[mBEEF] As2Ga2InN (Imm2, orthorhombic), under +3.38% shear between [100] and [001]: D(E) averaged from about 0.2 eV below to about 0.2 eV above E_F = 0.043 states/eV per atom